Simulation summary

We ran r2SCAN meta-GGA on FeGaGe in #70 and found that its atomic volume is 14.6 Å³ per atom.
We ran r2SCAN meta-GGA on PrAg5Al7 in #44 and found that its atomic volume is 17.8 Å³ per atom.